First-principles data

According to ωB97M-V/SMD//B3LYP-D4 with no outer waters, aqueous [VO(C6H4O2)(H2O)3] (distorted octahedral, doublet, ligand bound by 2 phenolic O; ligand, in any protonation state: catecholate) has an intrinsic atomic orbital charge on V of 1.41 e, an intrinsic atomic orbital charge on the catecholate ligand of -1.21 e, a mean intrinsic atomic orbital charge per water ligand of 0.14 e, an intrinsic atomic orbital charge on the oxo ligand of -0.62 e, an intrinsic atomic orbital charge on the most positive H of 0.442 e and a spin population on V of 1.11.